{"formula": "antiperovskite Li₃OBr", "xc": "HSE06", "calculated smallest direct gap [eV]": 5.88}